Simulation summary

Ba3Cu2Sn2Se8 [I-42d] by HSE06 → formation energy from the elements -1.2 eV per atom
ScPSe4 [C2/m] by G₀W₀@r2SCAN (with r2SCAN's spin-orbit coupling added) → smallest direct bandgap in single-shot GW (G₀W₀) with spin–orbit effects 2.35 eV, calculated direct QP gap minus fundamental QP gap (G_0W_0, SOC included) 0.05 eV
Tl2ZnSnTe4 [I-42m] by HSE06 → calculated bandgap 0.8 eV
Li2Te [P63/mmc] by r2SCAN+D4 with the gap of HSE06 → min. wavelength for anomalous dispersion (negative β_2) in a waveguide 792 nm
ordered In0.25Ga0.75S [P3m1] by r2SCAN+rVV10 → lattice thermal conductivity along the most conductive direction at 300 K (BTE, r2SCAN) 26.19 W/mK
Nb5MoB12 [P6/mmm] by anisotropic Eliashberg theory in PBEsol → anisotropic Eliashberg T_c 17.8 K
ordered Zr0.75Ti0.25N [I4/mmm], spin-orbit: if heavy by isotropic Eliashberg theory in r2SCAN → isotropic Eliashberg T_c 17.0 K
Nb4VO5 [R-3m] by r2SCAN+U → modulus of elasticity in shear 134 GPa, elastic modulus 330 GPa
Be2AlPN4 [I-42m] by HSE06 → calculated direct gap E_g^dir 4.97 eV, density 3.30 g/cm³, energy relative to competing phases -5 meV per atom
aluminum antimonate [Cmm2] by r2SCAN → total magnetic moment per atom 0.0 μB per atom
nickel tantalate [P42/mnm], temperature: 300 by Boltzmann equation in PET-OMat, on a structure that the potential relaxed and DFT didn't → fractional contribution of the wave-like channel to κ_ph at T = 300 K from the BTE using a machine-learning potential (MLP) 9.38 %, four-phonon scattering fraction for heat-carrying phonons at 300 K (BTE, MLIP) 9.5 %, phonon MFP at 50% of cumulative κ_L at 300 K from the Boltzmann transport equation with an MLIP 18.8 nm, MLIP lattice thermal conductivity in the a direction at 300 K from the phonon BTE 6.42 W/mK, lattice contribution to the thermal conductivity along b at 300 K (Boltzmann transport, ML interatomic potential) 6.42 W/mK, lattice contribution to the c-axis thermal conductivity at 300 K from Boltzmann transport theory with a machine learning potential (MLP) 5.61 W/mK
Nd2BeO4 [P21/c], temperature: 300 by r2SCAN → lattice thermal conductivity along the most conductive direction at 300 K (BTE, r2SCAN) 4.22 W/mK, r2SCAN-BTE orientationally averaged lattice thermal conductivity at 300 K in the isotopically pure limit 3.58 W/mK, 4ph scattering rate Γ_4ph normalised by the total rate for heat-carrying modes at 300 K (BTE with r2SCAN force constants) 5.3 %, phonon mean-free-path at a normalised accumulated thermal conductivity of 0.5 at 300 K (Peierls–Boltzmann equation, r²SCAN) 36.2 nm, r2SCAN phonon thermal conductivity in the a direction at 300 K from Boltzmann transport theory 3.11 W/mK, κ_L along b at 300 K (r2SCAN, phonon BTE) 4.22 W/mK